- amorphous In-Ga-Zn-O (In:Ga:Zn = 2:3:1), O atom (bonded to 1 In and 2 Ga; 2.45 Å from the defect) at an O vacancy with one H 3.9 Å away (charge -1; as H on metal; the missing O was bonded to 1 In, 2 Ga and 1 Zn; the metals nearest to the vacant site are Zn at 1.5 Å, Ga at 1.8 Å, Ga at 2.1 Å, Zn at 2.6 Å and In at 3.6 Å): HSE06 on r2SCAN geometries (remark: such values missed their lab check; a learned potential made the glass; metals trap two of the electrons, and in HSE06 such forms are almost never as stable as charge +1) electric quadrupole coupling constant C_Q of the O-17 nucleus 6.60 MHz
- amorphous In-Ga-Zn-O (In:Ga:Zn = 2:1:3), O atom (bonded to 4 Zn; to 1 In and 3 Zn without the defect; 2.17 Å from the defect) at an O vacancy (charge +2; the missing O was bonded to 1 In and 3 Zn; nearest metals Zn at 1.9 Å, Zn at 2.1 Å, In at 2.5 Å, Zn at 2.6 Å and Zn at 3.1 Å): r2SCAN meta-GGA (remark: such values missed their lab check; a learned potential made the glass) electric quadrupole coupling constant C_Q of the O-17 nucleus 3.19 MHz, EFG asymmetry parameter η 0.67
- H3PO4-mediated hydrolytic rupture of the Si-H bond in Si(OSiH3)2(SiH3)-H (aq), a cluster model of the native oxide on Si, 3 further explicit waters, etchant at 1 mol/L, an alternative to the lowest path found, associative path: r2SCAN-D4/SMD//B3LYP-D4 (remark: this method missed its lab check) ΔG‡ at 25 °C (maximum rise in G from the reactants or any prior minimum) 80.0 kJ mol⁻¹
- clean cubic TaN(100) in a distorted geometry, surface Ta atom (bonded to 5 N, and to Cl and Mo of the adsorbate; 0.4 Å below the adsorbate-free surface's top heavy atom) beside intact adsorbed MoOCl4, coverage 0.65 per nm²: PBEsol ΔSCF on r2SCAN+rVV10 geometries (remark: its lab check passed, but had no case like this; the thin slab distorts; the surface is metastable, as it has a lower form; partly dissociated, with a bond stretched by over 18%; the slab is probably too thin, so it may be 0.4 eV off; its calibration, in a metal, may not carry over; at best metastable, as a reacted form is lower) E_B(Ta 4f7/2) (E_F = 0, calibrated to one experimental line) 23.95 eV